Simulation summary

Crystal & Space group & Case & Functional & Remark & Solution energy (without zero-point energy) [eV] & Solution energy (with zero-point energy from r2SCAN) [eV] \\
\hline
Ni2Al3 & P-3m1 & sulfur in an interstitial position (S_i), most stable site, S replaces Ni and kicks it off its lattice site, S bonded to 7 Al, displaced Ni off-lattice, S from H2S releasing H2 & r²SCAN+rVV10 on rescaled r²SCAN geometries & not checked against measurements; the lowest interstitial has a host atom off its site, which may take a high barrier to reach; in the undisturbed crystal it would dissolve less, bind to vacancies more strongly and perhaps move faster & 1.34 & 1.25 \\